Formula, Case, Functional, Remark, Gallium-71 quadrupolar coupling C_Q [MHz], Quadrupolar asymmetry parameter ηQ
a-InGaZnO4 (cooling rate 270 K/ps), "Ga atom (neighbours O at 1.83, 1.86 and 1.87 Å; H at 1.60 Å; nearest metal In at 3.25 Å; 1.6 Å from the defect) at an O vacancy holding one H (charge -1; as H on metal; the missing O was bonded to 2 In, 1 Ga and 1 Zn; nearest metals Zn at 1.8 Å, In at 1.8 Å, Ga at 1.9 Å, In at 2.7 Å and Ga at 3.3 Å)", HSE06 on r2SCAN geometries, "such values missed their lab check; a learned potential made the glass; it may ionize in a larger cell; metals trap two of the electrons, and in HSE06 such forms are almost never as stable as charge +1; includes a lasting rearrangement of the glass", 18.7, 0.55